a-Te0.57Sb0.29Ge0.14; r2SCAN+rVV10 (remark: a learned potential made the glass); density ρ: 5.726 g/cc; E: 22.231 GPa; average coordination number Z: 2.700; mean nearest-neighbour bond distance: 2.842 angstrom; formation energy relative to the pure elements: 0.018 eV per atom
a-In0.4Sn0.23Zn0.23W0.14Ox; r2SCAN+rVV10 (remark: a learned potential made the glass); density ρ: 6.54 g/cc